Y2CoNiB2N2 (P-4m2, No. 115), Mn_Co, 1 in 4
functional: hybrid DFT (HSE06)
density of states within about 0.4 eV of the Fermi energy: 0.176 states/eV per atom

Hf4CuZn3 (P4/mmm), neutral Zn vacancy (site 2 of 2), 32-atom cell
functional: r2SCAN+SOC
density of states within about 0.4 eV of the Fermi energy: 0.763 states/eV per atom

MgCo (Fd-3m, No. 227), Mn_Co (site 1 of 2), 1 in 12
functional: TASK
density of states within about 0.4 eV of the Fermi energy: 0.686 states/eV per atom
spin polarization P close to the Fermi level: -51.23 %
largest on-site spin moment: 3.214 μB

SiC (Cm), P substituting for Si (site 7 of 7), 7.14% P
functional: DFT (PBEsol)
density of states within about 0.4 eV of the Fermi energy: 0.114 states/eV per atom